At the r²SCAN level, P substituting for S (next to 2 Cd and 4 Mg) in MgCdS2 (space group P4/mmm) (1 in 16) (remark: doubtful: the moment doesn't fit the electron count, so bands are partly filled on this k-mesh) shows a net μ$_{spin}$ per cell of 0.629 μB and a largest atomic spin magnetic moment of 0.141 μB.

At the r²SCAN level, a neutral H interstitial defect in cubic AuGa$_2$ (space group Fm$\bar{3}$m) (24-site supercell) shows a maximum host-atom displacement Δr$_{max}$ of 0.325 Å.

At the LDA level, a neutral Sn monovacancy in tetragonal GeSi$_2$C$_2$Sn (space group I$\bar{4}$m2) (supercell size: 30 atoms, reference: pure elements) (remark: doubtful: it includes the strain energy of another functional's geometry) shows an E$_f$ of 3.40 eV.

According to HSE06@PBE, substitutional In on the Ga site in tetragonal KGaF$_4$ (space group I$\bar{4}$m2) (1-in-5 replacement) has a computed width of the largest electronic gap close to E$_F$ of 7.188 eV and a computed E$_{LUMO}$ − E$_{HOMO}$ of 7.188 eV.